{"formula": "pristine (110) facet of rutile-phase SnO2", "case": "etch step CF4(g) → CF3 (on 1 O) + F (on 1 Sn) (CF4 breaking its C-F bond), 1.29 nm² surface cell", "xc": "transition-state theory on rev-vdW-DF2//r²SCAN+rVV10", "remark": "not checked against measurements; sensitive to the slab's thickness", "log10 reaction rate (s⁻¹ per free site, from gas, 1 Torr, 25 °C)": -23.5, "log10 reaction rate (s⁻¹ per free site, from gas, 1 Torr, 250 °C)": -12.5, "log10 reaction rate (s⁻¹ per free site, from gas, 1 Torr, 600 °C)": -6.3, "log₁₀[k(25 °C)/s⁻¹] for reaction from the adsorbed complex": -17.9, "log₁₀[k(250 °C)/s⁻¹] for reaction from the adsorbed complex": -5.0, "log₁₀[k(600 °C)/s⁻¹] for reaction from the adsorbed complex": 1.9}
{"formula": "ferroelectric LiNbO3", "sg": "R3c", "case": "Cd on Nb's site", "xc": "HSE06 hybrid DFT", "remark": "this charge state isn't settled", "d_min(Cd–O), q = -4 [Å]": 2.15, "off-center distance of the Cd dopant, charge state -4 [Å]": 0.01}
{"formula": "the reaction SiH3Cl* → SiH3* + Cl* on Si-terminated TaSi2(10-12) precovered with 3.9 N(CH3)2 per nm²", "case": "1.53 nm² cell", "xc": "harmonic transition-state theory on optB88-vdW//rev-vdW-DF2", "remark": "the same calculation in rev-vdW-DF2 missed its lab check on clean surfaces' barriers; the surface itself rearranges; the layer rearranges into a higher form than its reference, and a lower one may exist", "log10 of the site-normalized backward rate constant in s⁻¹ at unit coverages, 300 °C": 0.6}
{"formula": "initially bare Al(100), after adsorbing 0.8 N per nm²", "case": "reaction NH3(g) → N(surface) + 3/2 H2(g), 1.27 nm² cell", "xc": "RPBE//r²SCAN+rVV10", "remark": "r2SCAN+rVV10 missed its lab check; a rebuilt layer, which a real surface needn't reach", "ΔEr averaged over coverage from 0 to this value [eV]": 0.34}
{"formula": "Ge adatom on Ru(10-10)", "xc": "DFT (PBEsol)", "remark": "not checked against measurements", "adsorption energy relative to the free atom (negative = bound) [eV]": -5.973}
{"formula": "low-k organosilicate glass (SiCOH) with a 1:1 CH3:Si ratio (Si22C22O33H66 supercell)", "case": "reaction Si-CH3 + H2S → Si-SH + CH4 of one molecule with one Si-CH3 bond, scissile bond of 1.85 Å chosen to give a low-energy transition structure, attacked Si center bearing 2 O and 2 C, departing C bearing 3 H and 1 Si, angled 111°, 111° and 113° from that bond", "xc": "r²SCAN+rVV10", "remark": "this method missed its lab check on reaction energies; the glass is a bond-switching model", "energy of reaction (referenced to the free gas and pristine glass, with the byproduct desorbed to the gas phase, negative when favorable) [eV]": -0.71}
{"formula": "amorphous SiO2 with 4.1 OH per nm²", "case": "band of the bend of OH bonded to Si (mixed with the Si-O stretch of OH bonded to Si; motion of the slab's own bonds; the higher in wavenumber of 2 such; one mode per cell) at the reacting site after the step O-H* + HfCl4 → O-HfCl3* + HCl, 1.5 nm² cell", "xc": "rev-vdW-DF2", "remark": "such values missed their lab check in r2SCAN+rVV10; one small patch, and a learned potential made the glass; the product may have lower forms", "harmonic frequency [cm-1]": 965}
{"formula": "the reaction CH3C(O)2CHC(CH2)O* → CH3C(O)2CHC(CH)O* + H* on Rh(100)", "xc": "rev-vdW-DF2", "remark": "this method missed its lab check", "Ea from the adsorbed reactant [eV]": 0.80}
{"formula": "near-interface Si dangling bond (back bonds to two Si, one O) with H added, Hf0.5Zr0.5O2/SiO2 on Si(001)", "case": "at a depth of 0.6 Å in Si, measured from interface 1 between its upper (001) face and SiO2", "xc": "HISS", "remark": "one site in one model; a lower structure may be missing; the same calculation in HSE06 missed its lab check", "binding energy with respect to atomic H (positive = exothermic binding), q = 0 → 0 [eV]": 3.60, "binding energy referenced to a single H atom in vacuum (p-type limit with EF at the Si VBM, positive for exothermic binding) [eV]": 3.09, "Eb vs. free H atom (EF at Si midgap, positive if bound) [eV]": 3.60, "H detachment energy to a free atom (electron chemical potential at the Si conduction band bottom, positive if bound) [eV]": 3.60}
{"formula": "bare Ti(0001)", "case": "ordered monolayer of the thiol C6H6S (R-SH → RS* + ½ H2, R = phenyl), 3.37 molecules per nm², 1 per cell", "xc": "r²SCAN+rVV10 on rev-vdW-DF2 geometries", "remark": "not checked against measurements; r2SCAN+rVV10's magnetism here may be an artefact", "work function Φ of the uncoated substrate [eV]": 4.63}
{"formula": "an O vacancy in amorphous In-Ga-Zn oxide (In:Ga:Zn = 1:4:1)", "case": "174-atom sample no. 6", "xc": "HSE06 + transition-state theory with r²SCAN prefactors", "remark": "a learned potential made the glass; not checked against measurements; corrected for the glass's own relaxation", "log10 of the diffusion pre-exponential factor D0 in cm²/s, charge state +2, 100 to 400 °C": -1.0}
{"formula": "GaN", "case": "interstitial nitrogen paired with silicon incorporated on the gallium sublattice, charge +1, spin 1/2, about Cs symmetry, nucleus: Ga with 4 N at 1.91 to 1.94 Å, 2.6 Å from the atom with the most spin", "xc": "DD-PBE0 on HSE06 geometries", "e²qQ/h for ⁶⁹Ga [MHz]": 33.5, "site spin magnetisation (Voronoi-cell integration) [electrons]": 0.024}
{"formula": "a-InGaO (In:Ga = 1:5)", "case": "Ga atom (bonded to 5 O; 3.70 Å from the defect) at an O vacancy (charge 0; the missing O was bonded to 1 In and 2 Ga; nearest metals Ga at 1.6 Å, Ga at 2.1 Å, In at 2.2 Å, Ga at 3.0 Å and Ga at 3.3 Å)", "xc": "HSE06 on r²SCAN geometries", "remark": "such values missed their lab check; a learned potential made the glass", "⁷¹Ga quadrupole coupling constant (C_Q) [MHz]": -9.9}
{"formula": "amorphous In-Ga-Zn oxide (In:Ga:Zn = 1:1:2)", "case": "O atom (neighbours Ga at 1.87 Å (which has 4 O), Zn at 1.98 Å (4 O), In at 2.12 Å (4 O), Zn at 2.20 Å (5 O); 3.85 Å from the defect) at an O vacancy holding one H (charge 0; as H on metal; the missing O was bonded to 2 In and 2 Zn; nearest metals In at 2.0 Å, Zn at 2.1 Å, In at 2.2 Å, Zn at 2.2 Å and Zn at 3.5 Å)", "xc": "r2SCAN meta-GGA", "remark": "a learned potential made the glass; this form is never the stable one in HSE06", "spin-up minus spin-down s-electron count in the atomic PAW sphere [electrons]": 0.007, "np↑ − np↓ within the atomic PAW sphere [electrons]": 0.052}
{"formula": "B2Nb", "sg": "P6/mmm", "case": "interstitial oxygen atom, O2 partial pressure of 1 bar, provided no compound precipitates", "xc": "r²SCAN+rVV10 on rescaled r²SCAN geometries", "remark": "not checked against measurements; the real crystal is probably full of vacancies, unlike this ideal one", "log10 of the oxygen solubility (atoms per host atom) at 100 °C": -27.0, "log10 of the oxygen solubility (atoms per host atom) at 400 °C": -17.1, "log10 of the oxygen solubility (atoms per host atom) at 800 °C": -12.5}
{"formula": "metathesis reaction SiHCl3 + Ga(CH3)3 → SiCl3CH3 + GaH(CH3)2 in the gas phase", "xc": "ωB97M-V//ωB97X-D3(BJ)", "remark": "not checked against measurements", "ΔH_rxn at 298 K [kJ mol⁻¹]": -32.1, "ΔrG(100 °C, 1 bar) [kJ mol⁻¹]": -30.8, "ΔrG(200 °C, 1 bar) [kJ mol⁻¹]": -31.0, "ΔrG(300 °C, 1 bar) [kJ mol⁻¹]": -31.3, "ΔrG(400 °C, 1 bar) [kJ mol⁻¹]": -31.6}
{"formula": "α-PdCl2(110)", "case": "reaction Pd(PMe3)2* + 2 Cl* → Pd vacancy + PdCl2(PMe3)2(g) at a top Pd atom (originally bonded to 4 Cl), 1.55 nm² cell", "xc": "HSE06-D3(BJ)//r²SCAN+rVV10", "remark": "not checked against measurements; a state may be metastable", "energy to desorb the etch product [eV]": 3.58}
{"formula": "shorted FeCAP made of (111)-oriented Pca21 Hf0.5Zr0.5O2 and Ru(0001) electrodes", "case": "6 cation planes thick, ordered alloy, hcp Ru strained to fit the film, abrupt single-domain model, polarization counted from cubic fluorite, with Al in place of the metal of the electrode's first plane at its top interface", "xc": "TASK on r²SCAN+rVV10 geometries", "remark": "not checked against measurements; such voltages were far off in lab checks, mostly with the wrong sign", "(φn^top − φn^bottom)/e at zero displacement field [V]": -0.55}
{"formula": "(111) face of bare silver", "case": "ordered monolayer of the alcohol C8H18O (R-OH → RO* + ½ H2, R = octyl), coverage 3.97 molecules nm⁻², 2 per surface cell", "xc": "optB88-vdW on rev-vdW-DF2 geometries", "remark": "not checked against measurements; noisy by about 0.05 eV", "work function Φ of the uncoated substrate [eV]": 4.80}
{"formula": "Si–Si bond scission by OH⁻ in water for the silicon model cluster Si(SiH3)(OH)2–SiH3", "case": "+1 explicit H2O, [etchant] = 1 M, associative route", "xc": "ωB97M-V/C-PCM//B3LYP-D4", "remark": "this method missed its lab check; with so few waters the separated reactants lie too high, so the etchant seems too reactive", "ΔG of the product complex vs. separated reactants (25 °C) [kJ mol⁻¹]": -147.9}
{"formula": "the aqueous cleavage of the Si-O bond of Si(OH)2F-OSi(OH)3 (a cluster model of SiO2) by HF2⁻", "case": "6 further explicit waters, etchant at 1 mol/L, associative path", "xc": "ωB97M-V/C-PCM//B3LYP-D4", "remark": "this method missed its lab check; the change with temperature is unreliable", "log10 of the pseudo-first-order Eyring rate constant per bond in s⁻¹ at 80 °C and 1 mol/L etchant": 5.8}
{"formula": "GeO2/Ge(001) interface with a nearby oxygen vacancy", "case": "0.6 Å into the amorphous GeO2 from interface 1, total charge 0, reaction: among the atoms of Ge-Ge + HCl, a step that breaks Ge-Ge and O-H and forms Ge-Cl, Ge-O, Ge-H and Ge-O", "xc": "r²SCAN+rVV10", "remark": "one path at one site in one model; may include a change elsewhere in the stack; not checked against measurements", "energy change from the isolated neutral site and gaseous HCl to the initial state [eV]": 0.41, "final-state energy relative to the isolated neutral site and gas-phase HCl [eV]": -1.26}
{"formula": "α-OSn", "sg": "P4/nmm", "case": "yttrium incorporated on the tin sublattice paired with indium incorporated on the tin sublattice, charge 0, atom: In with 4 O at 2.33 to 2.36 Å, part of the defect", "xc": "r²SCAN ΔSCF", "remark": "such values missed their lab check, which had only other elements", "In 3d core-level shift with respect to In_Sn in the -1 charge state [eV]": 0.38, "initial-state term of ΔEB(In 3d) (reference: In on the Sn site, defect charge -1) [eV]": 0.37, "final-state screening term in ΔEB(In 3d) relative to In_Sn(q = -1) [eV]": 0.01}
{"formula": "a free-standing (100) film of 6 cation layers cut from polar orthorhombic (Pca21) HfO2", "case": "polar axis c, with 3 H2O taken up on each face per 25 Å² cell", "xc": "HSE06 on r²SCAN+rVV10 geometries", "remark": "the same calculation in r2SCAN+rVV10 missed its lab check; the bare film is only metastable", "reaction energy per H2O taken up by the bare film (negative if exothermic) [eV]": -0.977}
{"formula": "B2Ta", "sg": "P6/mmm", "case": "F(i) migration, along the fastest axis, parallel to the (001) plane, HF and H2 partial pressures of 1 bar each, dilute-solution approximation, compound formation neglected", "xc": "r²SCAN + harmonic transition-state theory", "remark": "not checked against measurements; the real crystal is probably full of vacancies, unlike this ideal one", "log₁₀[Φ/(atoms m⁻¹ s⁻¹)] at 100 °C": -69.2, "log₁₀[Φ/(atoms m⁻¹ s⁻¹)] at 400 °C": -30.7, "log₁₀[Φ/(atoms m⁻¹ s⁻¹)] at 800 °C": -12.7}
{"formula": "aqueous cleavage of the Si-C bond of SiF3-C6H5 (a cluster model of a low-k film, as made or after a plasma) by water", "case": "+3 explicit H2O, pure H2O, associative", "xc": "ωB97M-V/SMD//B3LYP-D4", "remark": "this method missed its lab check; the change with temperature is unreliable", "effective activation Gibbs energy at 80 °C (maximum rise above the lowest preceding minimum, reactants included) [kJ mol⁻¹]": 130.4, "log10(k_Eyring/s⁻¹) per bond at 80 °C in pure water": -6.4, "effective activation Gibbs energy at 160 °C (maximum rise above the lowest preceding minimum, reactants included) [kJ mol⁻¹]": 143.4, "log10(k_Eyring/s⁻¹) per bond at 160 °C in pure water": -4.3}
{"formula": "Br⁻ + SF5⁺ ion-pair channel of gas-phase SF5Br under electron impact", "xc": "CCSD(T)//ωB97X-D3(BJ)", "remark": "not checked against measurements", "thermochemical onset at 0 K [eV]": 8.20}
{"formula": "amorphous phase of In-Ga-Zn-O with 3:2:1 cation stoichiometry", "case": "O atom (bonded to 3 In and 1 Ga; 2.68 Å from the defect) at an O vacancy holding one H (charge -1; as H on metal; the missing O was bonded to 3 In; nearest metals In at 1.9 Å, In at 2.0 Å, In at 2.4 Å, In at 3.0 Å and Ga at 3.5 Å)", "xc": "r2SCAN meta-GGA", "remark": "such values missed their lab check; a learned potential made the glass; metals trap two of the electrons, and in HSE06 such forms are almost never as stable as charge +1; the sign means little, as η is near 1", "¹⁷O quadrupolar coupling constant C_Q [MHz]": 1.99, "ηQ": 0.96}
{"formula": "decomposition of adsorbed CHC(CH)O to adsorbed CHCO and adsorbed CH on Al/Ru-terminated RuAl(110)", "xc": "harmonic transition-state theory on RPBE//rev-vdW-DF2", "base-10 logarithm of the forward reaction rate constant in s⁻¹ at 200 °C": 9.4, "base-10 logarithm of the forward reaction rate constant in s⁻¹ at 300 °C": 10.1, "base-10 logarithm of the forward reaction rate constant in s⁻¹ at 400 °C": 10.7, "log10 of the site-normalized backward rate constant in s⁻¹ at unit coverages, 300 °C": 5.6}
{"formula": "near-interface Si dangling bond (back bonds to two Si, one O) with S added, HfO2/SiO2 on Si(001)", "case": "at a depth of 0.5 Å in Si, measured from interface 4 between its lower (001) face and SiO2", "xc": "r2SCAN meta-GGA", "remark": "one site in one model; shallow levels aren't counted; a lower structure may be missing; the passivant also bonds to other atoms; its rebonding leaves an atom further out short of a bond; its depth differs with its charge", "stable charge state q for EF = EV (Si) [e]": 0.00, "stable charge state with the Fermi level at the conduction band minimum of Si [e]": -1}
{"formula": "adsorbate-free rutile-type GeO2(110)", "case": "ordered monolayer of C6H6O (R-OH → RO* + H*, R = phenyl, H* on a surface anion), coverage 2.8 molecules nm⁻², 1 per surface cell", "xc": "r²SCAN+rVV10 on rev-vdW-DF2 geometries", "remark": "not checked against measurements; sensitive to the slab's thickness", "energy of reaction per attached molecule starting from the unfunctionalised substrate and the gas (negative if downhill) [eV]": -1.98}
{"formula": "amorphous phase of In-Ga-Zn-O with 1:3:2 cation stoichiometry", "case": "O atom (bonded to 2 In and 2 Ga; 2.14 Å from the defect) at an O vacancy (charge +2; the missing O was bonded to 1 In, 1 Ga and 2 Zn; nearest metals Ga at 1.9 Å, Zn at 2.3 Å, Zn at 2.3 Å, In at 2.8 Å and Zn at 3.4 Å)", "xc": "r2SCAN meta-GGA", "remark": "such values missed their lab check; a learned potential made the glass", "¹⁷O quadrupolar coupling constant C_Q [MHz]": -2.48, "ηQ": 0.77}